## orthorhombic Mg$_{3}$ZnSe$_{4}$ in Amm2
DFT (LDA) results
directionally averaged hole effective mass (harmonic mean): 0.655 m₀
mixing enthalpy with respect to P42/mnm MgSe and P42/mnm ZnSe: 16.34 meV/atom

## SnC2N2Se2 in P-1
DFT (LDA) results
directionally averaged hole effective mass (harmonic mean): 0.663 m₀

## monoclinic AuAlSeS in P2
mBEEF results
directionally averaged hole effective mass (harmonic mean): 0.419 m₀

## orthorhombic KTlInTaSe$_{4}$ in I222
r²SCAN+D3(BJ) results
remark: doubtful
directionally averaged hole effective mass (harmonic mean): 0.903 m₀

## LiGaSe2 in P-4m2
DFT-HSE06 results
remark: doubtful
directionally averaged hole effective mass (harmonic mean): 0.508 m₀

## tetragonal RbMg$_{4}$Sb$_{3}$ in P4/mmm
DFT (LDA) results
directionally averaged hole effective mass (harmonic mean): 0.559 m₀

## hexagonal Li$_{2}$Ca$_{2}$PAs in P$\bar{6}$m2
DFT (LDA) results
directionally averaged hole effective mass (harmonic mean): 0.220 m₀
Hill-averaged shear modulus G$_{H}$: 44.93 GPa
modulus of elasticity (Hill average): 105.9 GPa
elastic stiffness coefficient c$_{11}$: 129.9 GPa
elastic stiffness coefficient c$_{12}$: 28.84 GPa

## monoclinic K$_{2}$SnSeTe in P2$_{1}$/m
BEEF-vdW results
directionally averaged hole effective mass (harmonic mean): 0.536 m₀

## NaVCl6 in R-3
BEEF-vdW results
remark: doubtful
directionally averaged hole effective mass (harmonic mean): 3.950 m₀

## monoclinic ZrHf$_{2}$S$_{2}$Se$_{4}$ in C2
DFT (LDA) results
directionally averaged hole effective mass (harmonic mean): 0.553 m₀

## Fr2NaGaCl3F3 in Fmm2
N12 results
remark: doubtful
directionally averaged hole effective mass (harmonic mean): 1.368 m₀

## tetragonal BeCu$_{2}$Cl$_{4}$ in I$\bar{4}$2m
GFN1-xTB (tight binding) results
remark: doubtful
directionally averaged hole effective mass (harmonic mean): 4.201 m₀

## monoclinic Cd$_{3}$SbBr$_{2}$Cl in Pm
TASK results
directionally averaged hole effective mass (harmonic mean): 0.309 m₀

## tetragonal Sr$_{2}$In$_{2}$O$_{5}$ in I$\bar{4}$2m
r²SCAN+D4 results
directionally averaged hole effective mass (harmonic mean): 1.927 m₀

## orthorhombic Li$_{2}$TaNbO$_{6}$ in Amm2
DFT-PBEsol results
directionally averaged hole effective mass (harmonic mean): 3.179 m₀
Hill-averaged shear modulus G$_{H}$: 18.50 GPa
modulus of elasticity (Hill average): 51.17 GPa
VRH Poisson's ratio: 0.383
isotropic aggregate V$_{P}$: 4.609 km s⁻¹

## monoclinic YLuNb$_{2}$O$_{8}$ in Cm
AM05 results
directionally averaged hole effective mass (harmonic mean): 6.404 m₀

## rhombohedral HgMg$_{4}$SSe$_{4}$ in R3m
r²SCAN+rVV10 results
directionally averaged hole effective mass (harmonic mean): 0.369 m₀

## trigonal SrSnTeO$_{6}$ in P312
DFT-r2SCAN results
directionally averaged hole effective mass (harmonic mean): 4.293 m₀

## rhombohedral CaCdBr$_{2}$ in R$\bar{3}$m
DFT-PBEsol results
directionally averaged hole effective mass (harmonic mean): 0.811 m₀
Hill-averaged shear modulus G$_{H}$: 4.10 GPa
modulus of elasticity (Hill average): 10.41 GPa
elastic stiffness coefficient c$_{11}$: 23.07 GPa
elastic stiffness coefficient c$_{12}$: 5.13 GPa

## MgZn5Se4Te2 in P3m1
mTASK results
directionally averaged hole effective mass (harmonic mean): 0.352 m₀

## Ca2VI6 in P-31m
rVV10 results
remark: doubtful
directionally averaged hole effective mass (harmonic mean): 2.814 m₀

## KBiZr2O6 in P4mm
DFT-HSE06 results
remark: doubtful
directionally averaged hole effective mass (harmonic mean): 0.765 m₀

## trigonal SrMg$_{2}$P$_{2}$O$_{8}$ in P$\bar{3}$
mBJ results
remark: doubtful
directionally averaged hole effective mass (harmonic mean): 6.206 m₀

## MgCd2ZnS3O in Pm
rMS-RPBEl results
directionally averaged hole effective mass (harmonic mean): 0.526 m₀

## Br₄CsOTa in #5
TASK results
remark: doubtful
directionally averaged hole effective mass (harmonic mean): 1.802 m₀

## K2YInO4 in P2/m
r²SCAN+D3(BJ) results
remark: doubtful
directionally averaged hole effective mass (harmonic mean): 1.314 m₀

## orthorhombic Ga$_{2}$BP$_{3}$ in Imm2
DFT-PBEsol results
directionally averaged hole effective mass (harmonic mean): 0.240 m₀
Hill-averaged shear modulus G$_{H}$: 71.42 GPa
modulus of elasticity (Hill average): 174.4 GPa
VRH Poisson's ratio: 0.221
empirically estimated Vickers hardness: 10.79 GPa

## HgZn2Se3 in C2
DFT-PBEsol results
directionally averaged hole effective mass (harmonic mean): 0.405 m₀
Hill-averaged shear modulus G$_{H}$: 25.25 GPa
modulus of elasticity (Hill average): 65.54 GPa
VRH Poisson's ratio: 0.298
isotropic aggregate V$_{P}$: 3.495 km s⁻¹

## trigonal RaMgBiH in P3m1
DFT-r2SCAN results
directionally averaged hole effective mass (harmonic mean): 0.346 m₀

## rhombohedral ZnIn$_{4}$Sb$_{4}$S in R3m
DFT-HSE06 results
remark: doubtful: the gap is so narrow that the bands may be inverted
directionally averaged hole effective mass (harmonic mean): 0.070 m₀

## monoclinic CsHS$_{3}$ in P2$_{1}$
DFT-r2SCAN results
remark: doubtful
directionally averaged hole effective mass (harmonic mean): 2.880 m₀

## orthorhombic YAgS$_{2}$ in P2$_{1}$2$_{1}$2$_{1}$
DFT-PBEsol results
directionally averaged hole effective mass (harmonic mean): 0.627 m₀
Hill-averaged shear modulus G$_{H}$: 28.95 GPa
modulus of elasticity (Hill average): 76.45 GPa
VRH Poisson's ratio: 0.321
isotropic aggregate V$_{P}$: 4.632 km s⁻¹